Simulation summary

Task: estimate the hybrid DFT (HSE06) result for CuTa2O6 (Imm2).
Answer: enthalpy of formation -2.39 eV atom⁻¹

Task: estimate the HSE06+D3(BJ) result for a neutral vacant tellurium site in AuTeH (#2) (36 atoms/cell).
Answer: DOS near EF (about ±0.4 eV) 0.099 states/eV per atom

Task: estimate the hybrid DFT (HSE06) result for the (110) surface of VPt (P4/mmm) (5.7 Å film).
Answer: calculated Eg 0.00 eV

Q: What does rev-vdW-DF2 give for the (010) surface of HfRhAl (Pnma) (8.5 Å film)?
A: The E_vac − EF is 4.67 eV.

Task: estimate the DFT (r2SCAN) result for LaAu₆(001) surface (#15) (8.9 Å thick).
Answer: DOS near EF (about ±0.2 eV) 0.277 states/eV per atom

Task: estimate the hybrid DFT (HSE06) result for Ge₆SiC(010) surface (#8) (7.5 Å thick) (remark: doubtful: it includes the strain energy of another functional's geometry).
Answer: surface energy per unit area 0.81 J/m^2

Task: estimate the DFT (LDA) result for the (101) surface of RbCaCl3 (P4/mbm) (8.7 Å film).
Answer: electron affinity (EA) 2.88 eV

Q: What does hybrid DFT (HSE06) give for KCuHfS₃ (#63)?
A: The enthalpy of formation is -1.42 eV atom⁻¹.

Task: estimate the hybrid DFT (HSE06) result for Zn substituting for Ag (site 2 of 4) in AgVO3 (P1) (1 in 8) (remark: doubtful: it includes the strain energy of another functional's geometry).
Answer: substitution energy E_sub -1.39 eV

Task: estimate the DFT (PBEsol) result for Ti₂Te(001) surface (#12) (9.4 Å thick).
Answer: surface energy per unit area 0.62 J/m^2

Q: What does PBEsol+DMFT give for S substituting for Sb in LiMnSb (P4/nmm) (1 in 8)?
A: The max. long-lived d moment (PM state) is 4.701 μB and the max. instantaneous d moment is 4.734 μB.

Task: estimate the DFT (PBEsol) result for a neutral Pd vacancy (site 2 of 7) in PtPd14Bi (Amm2) (32-atom cell, from the pure elements).
Answer: formation enthalpy 1.25 eV